Relaxed structures from a DFT study of N on O's site near the interface of amorphous Al2O3 on amorphous InGaZnO4

They can include metastable forms and reference structures, such as a clean host or a free molecule. Learned potentials proposed many of the starting structures, and made any amorphous part.

A periodic cell (Al104Ga40In40NO315Zn40, charge +3, net moment 2 μB), relaxed in HSE06:
540
Lattice="11 11 0 -11 11 0 0 0 25.6374" pbc="T T T"
O 0.293 21.061 0.141
Ga -2.651 3.669 0.196
O -3.453 9.47 0.245
O 7.576 9.463 0.229
O 0.28 9.861 0.186
Ga -2.647 14.713 0.292
In 2.654 3.96 0.514
In 2.57 14.903 0.459
O 5.714 7.175 0.648
Zn 6.84 11.202 0.636
Zn -7.402 11.417 0.577
O -5.309 7.176 0.681
Zn -4.032 11.285 0.714
Zn 3.532 11.513 0.661
In 3.608 7.518 1.047
In -1.589 9.038 0.967
Ga 5.673 16.263 1.034
In 3.535 18.457 1.046
In -1.577 20.13 1.039
In -0.05 6.044 1.091
O 1.392 7.62 1.08
O 5.792 14.167 1.144
Ga -5.274 16.295 1.075
O -1.998 16.301 1.055
O 1.345 18.776 1.106
O -1.985 5.195 1.157
O -5.201 14.2 1.197
In -0.036 17.13 1.159
O 3.87 5.39 1.304
O 3.819 16.356 1.259
O -1.899 2.553 1.519
Zn -0.006 2.634 1.458
O -7.714 9.825 1.621
O 3.342 9.758 1.559
O 3.052 13.174 1.644
O -1.865 13.64 1.59
Zn 0.034 13.851 1.572
O 0.421 11.915 1.658
Zn 1.468 9.591 1.768
Zn -9.608 9.742 1.783
O -7.705 13.085 1.802
O 0.996 4.242 2.121
O 0.943 15.434 2.167
O 5.763 11.242 2.295
O 0.769 1.032 2.374
O -1.35 7.493 2.446
O -2.181 10.525 2.418
O -5.252 11.321 2.369
Ga -5.844 13.07 2.441
O 8.916 10.586 2.514
Ga 5.736 13.059 2.541
O -1.358 18.539 2.49
O -4.646 5.494 2.837
O -4.569 16.578 2.85
Zn -2.591 5.847 2.905
Zn -2.531 16.77 2.914
O -6.773 7.647 3.047
Ga -0.602 11.244 3
O 4.339 7.688 3.066
Ga 10.399 11.23 3.34
Ga -8.734 12.666 3.3
Zn -2.233 2.835 3.36
O 0.414 9.661 3.43
In -6.733 9.785 3.433
In 4.281 9.854 3.446
Ga 2.798 12.978 3.438
Zn -2.04 13.836 3.49
O 0.459 20.657 3.548
O 1.047 6.61 3.623
O 1.055 17.675 3.643
O 7.12 13.019 3.762
Ga 1.383 4.797 3.852
Ga -0.237 7.914 3.85
O -3.636 12.924 3.898
O 4.561 13.616 3.885
Zn 4.944 15.612 3.936
Ga -0.272 18.914 3.93
In -3.655 10.834 3.975
Zn -5.912 15.682 3.96
Ga 1.34 15.837 3.951
O 2.882 11.295 4.1
O -6.322 13.72 4.093
Zn 2.884 7.081 4.184
In -5.033 7.236 4.223
In 7.409 10.923 4.163
O -1.611 15.553 4.208
In 6.085 7.347 4.286
O -4.952 9.288 4.304
Zn 2.84 18.084 4.276
O -1.63 4.359 4.371
O 3.228 5.138 4.387
O 6.054 9.402 4.398
O -7.999 11.312 4.351
O -0.754 12.382 4.412
O 1.65 13.988 4.421
O 1.601 2.904 4.478
O -1.03 1.479 4.612
O 3.199 16.165 4.564
O -3.085 6.818 4.819
Zn 1.587 10.135 5.007
O -3.058 17.871 5.049
O 2.929 8.765 5.087
O -7.953 8.771 5.179
Zn -9.429 9.972 5.186
Ga -4.789 13.476 5.199
Zn -0.277 3.253 5.475
O 8.778 10.08 5.524
Ga 5.627 13.37 5.513
O 6.121 15.169 5.502
O -4.679 15.256 5.549
O -0.419 8.067 5.634
O -2.459 10.14 5.566
Zn 0.076 14.025 5.708
O -0.343 19.082 5.72
O 0.933 4.853 5.881
In -2.862 5.003 5.9
O -4.996 11.796 5.87
O 0.857 15.93 5.875
In 2.827 3.822 5.988
Zn -7.007 11.617 6.043
O 6.571 11.893 5.95
In -2.565 15.947 5.998
O -5.873 6.777 6.117
O 5.09 6.87 6.093
In -2.352 8.175 6.441
In -1.23 11.594 6.356
In 2.749 15.005 6.367
In 9.84 11.533 6.564
O 4.064 13.289 6.592
In -2.312 19.22 6.568
Zn 0.299 6.532 6.693
O 0.795 10.761 6.692
O -1.601 13.708 6.695
O -10.262 10.655 6.753
Zn 0.339 17.56 6.751
In 3.81 8.271 6.908
In -7.088 8.162 6.999
O -7.415 13.249 7.002
Zn 2.655 11.938 7.133
O -0.848 2.582 7.226
O 1.363 13.566 7.241
O -1.644 6.262 7.285
O -6.63 10.224 7.332
O 4.121 10.382 7.26
Zn 5.614 16.32 7.388
Zn -5.183 16.525 7.352
O -1.53 17.308 7.395
O 1.639 7.791 7.58
In -4.431 10.708 7.6
O 1.765 18.688 7.637
O -3.559 4.344 7.728
N 3.815 4.852 7.651
O -3.871 8.688 7.735
In 6.364 10.794 7.65
O 7.105 8.816 7.831
O -3.537 15.513 7.847
Ga 0.791 9.391 7.957
O 3.961 15.465 7.994
Ga 0.847 20.317 8.001
O 3.087 5.707 8.119
O -2.471 11.473 8.073
O 8.455 11.479 8.148
In -2.891 13.591 8.479
O -4.859 12.785 8.596
In 8.03 13.526 8.566
Ga 4.382 13.704 8.588
O -0.877 9.102 8.698
O 6.045 12.856 8.665
Ga -6.616 13.327 8.66
O -0.852 20.065 8.727
Zn -2.527 5.522 8.971
O 4.173 8.334 8.997
In 0.369 14.045 9.01
Zn -2.337 16.525 9.046
In 0.086 3.014 9.095
O -6.728 8.252 9.086
Ga 3.877 10.223 9.147
O 3.304 12.168 9.11
Ga -6.987 10.13 9.22
O -5.016 6.041 9.264
O 5.833 6.131 9.27
O -8.961 9.68 9.386
O 1.973 9.789 9.375
O 0.05 1.024 9.62
Zn 2.253 7.621 9.559
In -4.603 8.087 9.636
O -7.415 11.923 9.556
O 0.033 12.09 9.585
O -1.496 14.764 9.58
Zn 2.26 18.592 9.633
O -1.737 3.791 9.721
In 6.278 8.148 9.651
O -5.067 10.244 9.714
O 5.69 10.364 9.75
O 1.701 3.85 9.915
In -1.573 10.906 9.945
In 9.399 10.887 9.996
O -6.59 14.507 10.127
O 1.805 14.943 10.096
O -2.655 7.053 10.225
Ga -0.996 7.91 10.174
Zn -9.246 11.38 10.241
O -2.664 18.046 10.247
Ga -1.002 18.903 10.224
Zn 1.715 11.488 10.254
O 0.495 6.903 10.367
O 4.567 14.436 10.393
Ga 4.749 16.295 10.405
O 0.499 17.912 10.436
Ga 4.701 5.327 10.454
Zn -4.75 12.041 10.538
O -2.847 12.481 10.543
Zn 6.127 12.175 10.565
O 8.088 12.421 10.622
O 3.208 6.477 10.811
O 3.254 17.425 10.801
Ga 2.883 2.971 11.139
O -1.231 9.375 11.331
Ga 2.96 14.032 11.286
O -1.237 20.371 11.376
In 1.27 5.363 11.594
In 1.286 16.37 11.667
In -1.911 2.794 11.835
O -8.866 12.45 11.762
O 2.22 12.445 11.788
In -1.822 13.802 11.775
O -7.607 9.381 11.885
O 3.377 9.388 11.901
O -5.513 5.946 12.041
Zn -3.43 6.278 12.012
Ga -6.742 7.539 12.009
Ga 4.223 7.558 12.022
O -5.097 8.501 12
O 5.893 8.497 11.963
Zn -3.427 17.276 12
O -0.088 3.726 12.117
O 5.457 5.938 12.06
O -5.679 12.212 12.196
O -0.067 14.739 12.18
O 5.261 12.226 12.255
O 2.936 4.269 12.394
O -2.872 15.509 12.396
O -2.867 4.533 12.46
Zn -6.018 10.342 12.497
Zn 4.97 10.347 12.494
O 2.897 15.279 12.589
O -0.828 12.132 12.836
O -0.863 1.144 12.87
Ga 0.959 1.302 13.14
Ga -1.196 8.926 13.127
Ga 0.99 12.298 13.142
O -2.692 7.753 13.226
O -2.696 18.751 13.238
Ga -1.193 19.927 13.178
O 0.552 8.248 13.432
Ga -8.709 9.108 13.365
Ga 2.273 9.115 13.374
Zn 4.36 4.897 13.481
O 3.263 7.346 13.541
Zn 4.399 15.949 13.495
O 3.291 18.353 13.537
O 0.562 19.263 13.462
O 0.669 5.568 13.658
Ga -5.021 13.025 13.676
Ga 5.952 13.051 13.709
O 0.628 16.6 13.703
Ga -4.299 8.444 13.788
Ga 6.697 8.439 13.786
O -3.168 13.193 13.775
O 7.813 13.203 13.805
Al -0.016 3.993 13.879
O -9.461 10.764 13.94
Al 0.005 15.001 13.94
O 1.525 10.754 13.961
O -5.11 14.823 14.002
Al -3.242 4.084 14.12
O -4.736 10.2 14.094
O 6.254 10.191 14.09
O 5.893 14.844 14.05
Al -3.237 15.071 14.071
O 1.026 2.663 14.343
O 1.023 13.639 14.361
O -1.501 9.923 14.612
Al 0.671 6.952 14.664
O 9.505 9.917 14.668
Al 0.662 17.979 14.707
In -1.677 12.047 14.82
In 9.303 12.032 14.843
O -1.526 14.879 14.849
O -1.509 3.892 14.853
O -3.529 16.589 15.042
O -3.528 5.593 15.083
O -7.864 9.248 15.119
O 3.119 9.233 15.124
O 5.744 7.616 15.232
Al 3.66 7.511 15.347
O -5.237 7.627 15.25
O 4.151 5.698 15.358
Al -7.328 7.525 15.355
O -5.666 12.457 15.355
O 5.329 12.459 15.38
O 4.158 16.719 15.39
O -0.78 7.215 15.607
Al 1.963 10.438 15.703
Al -9.027 10.454 15.672
Al -4.803 10.945 15.691
Al 6.185 10.937 15.691
O -0.781 18.238 15.658
O 3.083 3.413 15.846
O 1.992 6.759 15.768
O 2.002 17.786 15.784
Al -5.153 5.711 15.887
O 3.084 14.424 15.863
Al -5.153 16.705 15.851
Al 1.396 2.545 16.113
Al 2.5 5.057 16.139
Al -2.335 6.48 16.088
Al -1.147 8.956 16.071
Al 1.406 13.554 16.123
Al 2.495 16.07 16.14
Al -2.352 17.49 16.066
O -3.161 11.315 16.228
O 7.822 11.308 16.246
Al -1.151 19.967 16.162
O -8.746 12.026 16.308
O 2.237 12.02 16.31
O -0.461 1.883 16.409
O 0.718 4.265 16.428
O -2.781 8.235 16.39
O 8.187 8.236 16.377
O 0.476 9.656 16.388
O -0.468 12.891 16.426
Al -6.38 13.772 16.396
Al 4.608 13.774 16.42
O 0.708 15.282 16.374
O 0.509 20.666 16.38
Al -1.143 3.577 16.695
Al -1.153 14.588 16.684
O -5.447 9.767 16.815
O 5.538 9.759 16.809
O -5.23 15.104 16.767
O 5.762 15.106 16.806
Al -4.461 8.233 16.949
Al 6.513 8.22 16.945
O -2.064 5.131 17.228
O -2.912 13.807 17.234
O 8.089 13.803 17.232
O -2.076 16.144 17.21
O -7.028 7.696 17.309
O 3.977 7.679 17.295
O -4.338 6.408 17.398
O -4.351 17.396 17.379
Al -3.7 4.308 17.648
Al -3.705 15.313 17.63
O -8.252 10.199 17.709
O 2.721 10.168 17.676
Al 4.189 9.325 17.842
Al -3.072 12.158 17.776
Al 7.912 12.161 17.787
O 2.614 5.223 17.896
Al -6.791 9.336 17.857
O -6.67 12.946 17.911
O 4.29 12.915 17.91
O 2.597 16.24 17.902
O 1.538 2.52 18.133
Al 0.98 9.573 18.1
Al -8.318 12.077 18.141
Al 2.628 12.052 18.145
O 1.537 13.55 18.107
Al 1.01 20.595 18.079
Al 2.756 6.891 18.339
Al 2.753 17.907 18.353
O -0.703 3.466 18.549
Al 1.13 4.324 18.481
O -0.704 14.497 18.531
Al 1.129 15.331 18.503
O -0.836 20.073 18.468
O 1.385 7.94 18.564
O -0.807 9.075 18.56
O -4.49 11.547 18.643
O 1.395 18.984 18.613
Al -0.087 1.784 18.748
O -4.241 8.513 18.728
O 6.737 8.498 18.725
O 6.495 11.545 18.655
Al -0.102 12.797 18.705
O -1.655 11.805 18.756
O 9.339 11.81 18.763
O 0.105 16.764 18.841
O 0.101 5.738 18.865
O -10.153 11.161 18.905
O 0.87 11.19 18.856
Al -1.537 5.028 19.244
Al -3.78 6.797 19.16
Al -1.538 16.052 19.213
Al -3.79 17.783 19.15
Al -0.301 7.42 19.269
O -3.535 15.751 19.336
Al -0.3 18.431 19.264
O -3.537 4.743 19.352
O -2.051 6.819 19.367
Al 5.098 12.506 19.441
O -2.055 17.843 19.351
Al -5.845 12.533 19.454
O -6.434 9.363 19.642
O 4.557 9.37 19.624
Al -1.504 10.29 19.648
Al 9.495 10.274 19.608
Al -4.594 9.985 19.784
Al 6.39 9.982 19.777
O 3.479 6.763 19.946
O -7.61 11.901 19.869
O 3.366 11.864 19.876
O 3.468 17.776 19.964
O 1.863 4.268 20.282
O 1.844 15.271 20.298
O -5.039 6.418 20.362
O 5.967 6.401 20.37
O 5.92 13.857 20.384
O 8.019 10.135 20.492
O -2.99 10.17 20.504
O 0.442 12.89 20.485
O -5.001 13.82 20.455
O 0.466 1.857 20.564
Al 4.843 7.767 20.722
Al 0.963 11.176 20.735
Al -6.144 7.782 20.753
O 2.061 9.738 20.839
Al -10.028 11.165 20.767
Al -4.836 15.636 20.788
Al 6.137 15.663 20.773
Al 3.737 10.442 20.932
Al -7.174 10.509 20.926
O -5.389 11.377 20.871
O 5.621 11.387 20.894
O -1.227 15.725 20.946
O -1.222 4.647 20.964
Al 2.947 5.471 21.015
O 0.129 7.453 20.984
O -8.881 9.826 20.98
Al 2.94 16.47 21.017
O 0.139 18.468 20.989
O -0.561 10.344 21.091
O -0.531 21.303 21.052
Al 1.337 3.053 21.427
O 6.162 8.807 21.449
Al 1.311 14.023 21.431
O -4.803 8.813 21.481
O 4.369 4.571 21.626
O 4.366 15.59 21.632
Al 6.527 12.772 21.699
Al 0.069 5.763 21.797
Al 1.668 8.144 21.753
Al -4.389 12.685 21.807
Al 0.08 16.761 21.802
Al 1.71 19.127 21.774
O -7.376 8.208 22.029
O 3.623 8.243 21.999
O 1.846 6.27 22.141
Al 7.581 9.549 22.091
Al -3.388 9.627 22.126
O -2.726 13.345 22.239
O 8.184 13.299 22.215
O 1.841 17.262 22.152
O -3.839 4.838 22.302
O -3.801 15.846 22.311
Al -2.156 4.173 22.408
O -8.279 13.41 22.419
Al -2.115 15.179 22.383
O 1.005 11.419 22.547
O 2.69 13.44 22.459
O 0.511 3.978 22.636
O 0.463 14.976 22.617
O -7.039 10.915 22.733
O 3.872 10.917 22.723
O -10.062 11.39 22.806
Al -0.511 21.003 22.776
Al -0.384 10.206 22.869
Al -6.854 14.361 22.894
Al 4.125 14.366 22.887
O -1.985 19.895 22.884
O -1.211 5.971 23.026
O -1.943 9.074 23.004
O -3.958 11.123 23.014
O 7.065 11.034 23.075
O -5.377 13.412 23.131
O 5.581 13.364 23.09
O -1.168 16.882 23.126
Al -8.421 11.831 23.229
O 0.763 8.811 23.257
Al 2.477 11.845 23.279
O 0.738 19.768 23.259
O 5.031 6.412 23.625
Al -6.838 7.903 23.648
Al 4.155 7.883 23.615
Al -4.408 5.741 23.724
O -5.954 6.44 23.67
Al -1.718 7.449 23.731
Al -5.578 10.817 23.74
Al 5.343 10.802 23.694
Al 8.353 12.296 23.684
Al -4.426 16.718 23.723
Al -2.303 12.691 23.848
Al -1.73 18.372 23.79
O 9.778 11.286 23.95
O -1.714 3.665 24.161
O -3.404 7.144 24.223
O 5.38 9.101 24.224
O -1.002 11.512 24.178
O -1.67 14.511 24.193
O -3.416 18.102 24.233
Al 0.061 3.802 24.283
O -5.631 9.122 24.265
Al 0.107 14.945 24.302
Al 0.455 0.605 24.724
O -6.965 14.425 24.677
O 4.05 14.454 24.653
O 2.844 8.022 24.751
O 2.83 19.069 24.77
O 2.16 11.511 24.937
O -8.732 11.613 24.902
Al 1.053 8.346 24.977
Al 5.689 13.617 24.996
Al -5.254 13.661 25.019
Al 1.036 19.398 25.001
O -4.302 4.58 25.11
O 7.471 12.902 25.116
O -4.314 15.558 25.111
O 0.373 2.314 25.196
O 0.992 4.926 25.246
O -0.722 7.597 25.204
Al -4.45 8.196 25.211
Al 6.568 8.199 25.192
O -5.75 11.802 25.226
O 5.168 11.779 25.178
O -3.476 12.958 25.186
O 0.995 16.142 25.222
O -0.75 18.721 25.234
O 0.625 13.57 25.291
Al 0.451 11.72 25.437
